PBEsol run on Mg2Zn3S4Se (Imm2) finished: Debye temperature from elastic wave velocities = 318.2 K